[PBEsol] BaSrZrSnO6 (F-43m), +1.6% biaxial (001) strain at constant perpendicular cell length: computed direct band gap = 3.970 eV
[LAK] InGa2AsSb2 (P3m1): density of states N(E) averaged over approximately EF ± 0.2 eV = 0.044 states/eV per atom
[PET-OMat-S (machine-learned potential)] Ca3AsSb (Pm-3m), +2.4% uniaxial strain along [110], other dimensions held (remark: without LO-TO splitting): maximum zone-center phonon frequency (no LO-TO splitting) = 303 cm^-1
[r2SCAN+rVV10] CdSnSe2 (P-6m2): mass density = 4.760 g/cm3, avg. NN distance rNN = 2.662 angstrom, a-axis length = 4.203 angstrom, c-axis lattice parameter = 17.75 angstrom, d_avg (Se site to first-shell neighbours) = 2.700 angstrom
[PET-OMAD-S (machine-learned potential)] ScAsSe2Te, sheet (remark: without LO-TO splitting): maximum zone-center phonon frequency (no LO-TO splitting) = 268 cm^-1
[PBEsol] ordered Ta0.25Nb0.75P (C2), biaxially strained by +1.5% in the (010) plane: strain energy per atom = 8.077 meV/atom, average in-plane normal stress (+ tensile, − compressive) = 5.743 GPa
[r²SCAN] YInN2 (P2_1/m), biaxially strained by +1.5% in the (010) plane: a-axis length = 6.808 angstrom, unit cell dimension b = 4.775 angstrom, c-axis lattice parameter = 7.668 angstrom, mass density = 6.879 g/cm3, avg. NN distance rNN = 2.365 angstrom, shortest N–X distance (X in the first shell) = 2.332 angstrom
[PBEsol] BiSbTe3, sheet, both in-plane lattice constants changed by +1.6% (remark: without LO-TO splitting): maximum zone-center phonon frequency (no LO-TO splitting) = 163 cm^-1